According to DFT (r2SCAN), In3Ga3Sb2P4 (space group Cm) (-0.8% biaxial strain in the (001) plane) (remark: without LO-TO splitting) has a highest-frequency Γ mode without LO–TO splitting of 347 cm⁻¹.
At the DFT (r2SCAN) level, TiO2 (titanium dioxide) (space group Fd-3m) shows a mass density of 3.634 g/cm³, an average nearest-neighbour interatomic distance of 1.966 angstrom, a cell length a of 8.359 angstrom and a ⟨dNN⟩ (O site, 3-fold coordination) of 1.966 angstrom. Measurements on TiO2 (phase not stated) find a density of 4.24 g/cm³ (given as specific gravity).
At the r²SCAN+D3(BJ) level, Mg3ZnSn2O8 (space group R-3m) (remark: doubtful: it includes the strain energy of another functional's geometry) shows an E_f of -2.31 eV per atom.
At the hybrid DFT (HSE06) level, α-Al4SiC4 (+1.5% isotropic strain within the (0001) plane) shows an out-of-plane strain ε⊥ for the (0001) orientation of -0.402 %.